Task: estimate the transition-state theory on r²SCAN+rVV10 (no better than guessing on published processes) result for the initial uptake of MoO2Cl2 after the inhibitor pyridine (100 Pa; a layer with a one-molecule gap in each cell wherever it stays) on adsorbate-free C54-TiSi2(001) with respect to amorphous HfO2 with 6.7 surface OH groups/nm² (precursor supplied at 10 Pa) (remark: this method missed its lab check on sticking probabilities; first steps on ideal surfaces, not a film's selectivity; one patch of a glass that a learned potential made; the slab has a lower form; this approach missed its lab check on selectivity; uptake on TiSi2(001) is rough).
Answer: log10 of the uptake rate on TiSi2(001) over that on HfO2 at 250 °C 0.0, log10 of the uptake rate on TiSi2(001) over that on HfO2 at 400 °C 0.0 and log10 of the uptake rate on TiSi2(001) over that on HfO2 at 550 °C 0.0